MoRuRhCo (Pmm2) was studied in DFT-r2SCAN (remark: doubtful: it includes the strain energy of another functional's geometry), where its E_mix (ref. MoRu2Co and MoRh2Co, both Pmm2) equals 5.897 meV per atom.